First-principles data

Task: estimate the PBEsol+DMFT result for orthorhombic CuV12Ge3 [Pmmm, orthorhombic].
Answer: highest long-lived on-site d-electron moment in the paramagnetic (PM) phase 0.507 Bohr magnetons and maximum short-time (τ = 0) d-shell moment 1.940 Bohr magnetons

Q: What does PBEsol+DMFT give for tetragonal Co12WTa2 [I4/m, tetragonal]?
A: The highest long-lived on-site d-electron moment in the paramagnetic (PM) phase is 0.381 Bohr magnetons, the maximum short-time (τ = 0) d-shell moment is 1.491 Bohr magnetons and the quasi-particle mass in units of the bare band mass is 1.667.

Task: estimate the PBEsol+DMFT result for Cs replacing Rb in cubic CoKRb2H6 [Fm-3m, cubic] (site fraction 1/8).
Answer: highest long-lived on-site d-electron moment in the paramagnetic (PM) phase 0.011 Bohr magnetons and maximum short-time (τ = 0) d-shell moment 1.185 Bohr magnetons

Q: What does PBEsol+DMFT give for tetragonal RhCoRu2Hf8 [I4/mmm, tetragonal]?
A: The highest long-lived on-site d-electron moment in the paramagnetic (PM) phase is 0.646 Bohr magnetons, the maximum short-time (τ = 0) d-shell moment is 1.528 Bohr magnetons and the quasi-particle mass in units of the bare band mass is 1.257.